At the HSE06 on r2SCAN geometries level, an In atom (neighbours O at 2.09, 2.12, 2.13 and 2.24 Å; H at 2.12 Å; nearest metal Ga at 3.27 Å; 2.12 Å from the defect) at an O vacancy holding one H (charge 0; as H on metal; the missing O was bonded to 3 In and 1 Zn; nearest metals Zn at 1.8 Å, In at 1.9 Å, In at 2.3 Å, In at 2.3 Å and Ga at 3.5 Å) in amorphous InGaZnO4 (remark: not checked against measurements; a learned potential made the glass; it may ionize in a larger cell; this method's Ga and In couplings were 30 to 70% too small in two measured radicals; the isotropic part lacks core polarization; this form is never the stable one in HSE06) shows an isotropic hyperfine parameter a for In-115 of 404 MHz, a smallest-magnitude eigenvalue of the In-115 hyperfine matrix of 385 MHz, an intermediate-magnitude principal value of the ¹¹⁵In hyperfine tensor of 386 MHz and a principal ¹¹⁵In hyperfine coupling constant of greatest magnitude of 442 MHz. At the harmonic transition-state theory on r2SCAN+rVV10//rev-vdW-DF2 level, the reaction HCOOH* → HCO* + OH* on Ir(111) precovered with 3.9 CO per nm² (1.03 nm² cell) (remark: the same calculation in rev-vdW-DF2 missed its lab check on clean surfaces' barriers) shows a log₁₀ of the forward rate constant k_f (s⁻¹) at 200 °C of 8.3, a log₁₀ of the forward rate constant k_f (s⁻¹) at 300 °C of 8.9, a log₁₀ of the forward rate constant k_f (s⁻¹) at 400 °C of 9.4 and a log10 of the reverse rate coefficient in s⁻¹ per surface site at 300 °C, for unit coverages of the reacting species of 10.5. At the r2SCAN + one-dimensional multiphonon theory with HSE06 coupling level, a S–vacancy defect pair (SO–VGa) in monoclinic Ga2O3 (CN(Ga site) = 4 O at 1.84 Å on average, CN(O site) = 3 Ga at 1.87 Å on average, total moment 1 μ_B in the 0 charge state and 0 μ_B in the -1 charge state) (remark: the same atoms are lower as another defect; such values missed their lab check badly, and real capture can be far faster) shows a direct multiphonon electron capture cross-section at room temperature, charge state 0 of 7.2e-17 cm². According to DD-PBE0 on r2SCAN geometries, nickel interstitial in amorphous Zn2SiO4 (averaged over the lowest-energy site in each cell) (remark: not checked against measurements; a learned potential made the glass) has an E(2+/3+) - E_VBM of 0.91 eV, an E(+/2+) - E_VBM of 4.28 eV and an E(-/+) - E_VBM of 4.52 eV. According to B3LYP-D4/C-PCM, TS2, H3O⁺-mediated aqueous hydrolysis of Si-N in the cluster Si(OH)3-NHSiH3 (silicon nitride model) (1 further explicit water, etchant at 1 mol/L, associative path; at this point: Si-N breaks and H transfer) has a distance between the central Si and the leaving N of 2.675 angstrom and an imaginary frequency magnitude of 192 1/cm. At the PBE0-D3(BJ)//ωB97X-D3(BJ) level, the vapor-phase ligand metathesis of BBr2CH3 with Al(CH3)3 giving BBr(CH3)2 and Al(CH3)2Br (remark: not checked against measurements) shows an enthalpy of reaction at 298 K of -108.2 kJ/mol. At the rev-vdW-DF2 level, Mo(NH3)P(PF3)(ad) → Mo(NH3)(PF3)(ad) + P(ad) on β-Mo2N(001) (Mo/N-terminated) (remark: this method missed its lab check) shows an energy barrier for the surface reaction from the adsorbed initial state of 0.79 eV. According to r2SCAN+rVV10, a short-circuited ZrN(111)/Zn0.67Mg0.33O(0001)/ZrN(111) capacitor with a wurtzite film and N-terminated electrodes (idealized single-domain stack with sharp interfaces, film of 8 cation planes with minority cations ordered in zigzag chains, its in-plane lattice imposed on ZrN (NaCl prototype)) (remark: not checked against measurements; an electrode reconstructed; a band edge is near the Fermi level in r2SCAN+rVV10, so carriers may spill into the film) has an out-of-plane zero-field polarization of the structure at the film center, relative to the layered hexagonal phase of 80.9 μC cm⁻² and an electric displacement field at the center of the film of 79.6 μC cm⁻².